Computed values

At the DFT (r2SCAN) level, CoCr₂Se₄ (Fd3̄m) shows a magnetic moment of 0.4 μB per atom.
At the r2SCAN+rVV10 level, BaPtSb₂ (Cmcm) shows a calculated bandgap of 0.0 eV.